Within GGA-PBE, the α-nickel sulphide (10-10) surface (P6_3/mmc) (12.0 Å thin film) is found to have a work function of 5.38 eV.
the rhombohedral TaTiC2 (11-20) surface (R-3m) (7.7 Å thin film) was studied in GGA-PBEsol, where its work function equals 4.01 eV.
Within DFT-LDA, a sheet of Hf2ZrSe5Te (Cm) (1 layer) (remark: doubtful) is found to have a work function of 5.25 eV.
Within AM05, the (001) surface of MnP-type PtGe (Pnma) (9.1 Å film) is found to have a work function of 4.58 eV.
A slab model of the (001) surface of MoW2 (roughly 14 Å in thickness, outermost W sites occupied by Ru) was studied in GGA-PBE, where its work function equals 4.34 eV.
Within GGA-PBE, the (110) surface of CdSnS2 (P4/mmm) (11.1 Å film) is found to have a work function of 4.07 eV.
Within GGA-PBE, the orthorhombic VTiSi2 (010) surface (Cmmm) (4.2 Å thin film) is found to have a work function of 3.92 eV.
As measured, V2O3 (R-3c) has a work function of 4.9 eV (photoemission spectroscopy). the corundum vanadium trioxide (0001) surface (R-3c) (9.5 Å thin film) was studied in r2SCAN+D3(BJ)-ATM, where its work function equals 3.29 eV.
Within r²SCAN, the orthorhombic W7Ti (010) surface (Cmmm) (11.2 Å thin film) is found to have a work function of 4.80 eV.
A Pb_{In} center in a sheet of InTe (indium(II) telluride) (25% Pb doping) was studied in GGA-PBEsol (remark: doubtful: the k-mesh, or the interpolation on it, may be too coarse), where its work function equals 4.50 eV.
the orthorhombic TiZrSi4 (110) surface (F222) (8.6 Å thin film) was studied in GGA-PBE, where its work function equals 3.97 eV.
Within DFT-LDA, the (100) surface of Fe2GeSi (P21) (4.6 Å film) is found to have a work function of 4.64 eV.
In the lab, the (001) surface of Fe (Im-3m) shows a work function of 4.4 eV ((001) face, approximate value). the bcc elemental iron (001) surface (5.7 Å thin film) was studied in DFT-LDA, where its work function equals 4.35 eV.
the orthorhombic AuSr2C (001) surface (Cmcm) (7.5 Å thin film) was studied in GGA-PBE, where its work function equals 2.25 eV.
the monoclinic PdNi2Sb4 (001) surface (C2/m) (5.3 Å thin film) was studied in GGA-PBEsol, where its work function equals 4.39 eV.
Within GGA-PBEsol, the monoclinic Al6CuRu2 (100) surface (C2/m) (12.5 Å thin film) is found to have a work function of 3.97 eV.